DFT results

Ca2LaAlN (space group P4/mmm), neutral La-on-Ca antisite, 30-atom cell | DFT-PBEsol | DOS near E_F (about ±0.4 eV): 0.706 states/eV per atom
ScMo2Al4 (space group I4/mmm) | DFT-HSE06 | C33: 350.2 GPa | C44: 80.16 GPa | ν_VRH: 0.231 | polycrystalline longitudinal sound velocity: 7.466 km/s | polycrystalline transverse sound velocity: 4.419 km/s | Debye characteristic temperature from elastic data: 573.9 K
Sr2CoOsO6 (space group I4/m), (100) surface, 5.5 Å film | DFT-PBEsol (remark: doubtful) | DOS near E_F (about ±0.2 eV): 0.399 states/eV per atom | spin polarization near E_F: -74.23 % | maximum spin magnetic moment on a single atom: 2.212 μB
orthorhombic WPt2Ge3(1 1 0) slab (space group Pmc21, no. 26), 10.1 Å thick layer | DFT-HSE06 | DOS near E_F (about ±0.2 eV): 0.287 states/eV per atom
trigonal GaAlPAs(11-20) slab (space group P3m1, no. 156), 5.9 Å thick layer | PBEsol+D3 | CBM depth below vacuum: 4.6 eV
tetragonal Ta2Cr (space group I4/mmm, no. 139) | DFT-PBEsol | compression modulus: 223 GPa
orthorhombic ScGaAlN3 (space group Cmc21, no. 36), Y dopant on a Sc site (Y_{Sc}), site fraction 1/4 | r²SCAN+D3(BJ)-ATM | ΔE_sub: 0.8 eV
rhombohedral RbTcF6 (space group R-3m, no. 166) | vdW-DF-C09 (remark: doubtful: the average over energy may be far from the value at the Fermi level itself, and can even change the other way) | DOS near E_F (about ±0.4 eV): 1.032 states/eV per atom
epsilon1-Cu3Ge (space group Pmmn), (001) surface, 4.5 Å film | DFT-r2SCAN | mean distance to the closest neighbouring atom: 2.493 Å | film thickness (nucleus to nucleus): 2.588 Å | separation of the closest pair of atoms: 2.491 Å
cubic HfIrCoGa (space group F-43m, no. 216) | DFT-PBEsol | total magnetic moment per atom: 0.2 μB per atom
orthorhombic V3WO8 (space group Immm, no. 71) | DFT-r2SCAN | total magnetic moment per atom: 0.4 μB per atom
rhombohedral Na2ZrTeO6(11-20) slab (space group R-3, no. 148), 5.5 Å thick layer | OFR2 | IP: 5.8 eV
orthorhombic Zr3Ti2N5(0 1 0) slab (space group Immm, no. 71), 6.7 Å thick layer | DFT (LDA) | work function Φ: 2.9 eV
monoclinic Sc6Zn2CS (space group C2/m, no. 12) | DFT-PBEsol | DOS near E_F (about ±0.4 eV): 0.887 states/eV per atom | VRH shear modulus G: 44.06 GPa | isotropic Young's modulus in the Voigt–Reuss–Hill (VRH) scheme: 112.3 GPa | max. Γ phonon freq. (computed cell): 482.6 cm^-1 | ΔE_mix vs. Cmcm Sc3ZnC and Cmcm Sc3ZnS: -1.309 meV per atom | ν_VRH: 0.275
monoclinic cobalt phosphosulphide(0 0 1) slab (space group P21/c, no. 14), 13.3 Å thick layer | vdW-DF3-opt1 | CBM depth below vacuum: 5.1 eV
TaWAu, (100)-oriented slab, ~8 Å thick | HISS | calculated bandgap: 0.0 eV
hexagonal Ta2W2MoN5 (space group P-6m2, no. 187), neutral Mo-site vacancy (V_{Mo}), 40-atom simulation cell | DFT-r2SCAN | DOS near E_F (about ±0.4 eV): 0.321 states/eV per atom
Zn3SSe2 (space group P3m1), neutral Zn vacancy (site 4 of 6), 36-atom cell | DFT-HSE06 (remark: doubtful: the moment doesn't fit the electron count, so bands are partly filled on this k-mesh) | calculated largest E_g near the Fermi energy: 2.481 eV | calculated energy gap between occupied and unoccupied states: 0.000 eV | M_tot per cell: 0.500 μB | maximum spin magnetic moment on a single atom: 0.065 μB
rhombohedral Hf6InN (space group R-3, no. 148) | r²SCAN+SOC | DOS near E_F (about ±0.2 eV): 0.731 states/eV per atom
NiAs-type IrSb, Pt dopant on an Ir site (Pt_{Ir}), site fraction 1/24 | DFT-r2SCAN | unit-cell edge length a: 4.034 Å | unit cell dimension c: 5.562 Å | avg. dopant–NN distance (8 neighbors): 2.757 Å | relative change in volume per atom: 0.249 %
orthorhombic Ba2CuO3 (space group Immm, no. 71), Bi dopant on a Cu site (Bi_{Cu}), site fraction 1/5 | r²SCAN+D4 | ΔE_sub: 0.4 eV
hexagonal triiron silicide (space group P63/mmc, no. 194) | DFT-HSE06 | DOS near E_F (about ±0.4 eV): 0.338 states/eV per atom | spin polarization near E_F: -27.29 % | maximum spin magnetic moment on a single atom: 3.064 μB; vs measured: Fe3Si (DO3, Fm-3m): ordered moment = 2.23 μB (for Fe, D site, 8 nearest Fe neighbours, neutron diffraction)
tetragonal TaMoN(1 0 1) slab (space group P4/nmm, no. 129), 5.7 Å thick layer | PET-MAD-S 1.6 (machine-learned potential) | surface energy: 3.4 J m-2
Rh3Co5 (space group P2/m) | DFT-r2SCAN | E_form: 0.0 eV/atom